{"compound": "alpha-stannous oxide", "system": "initial space group Cmce", "method": "PBEsol", "average DOS within approximately ±0.4 eV of the Fermi level [states/eV per atom]": 0.046}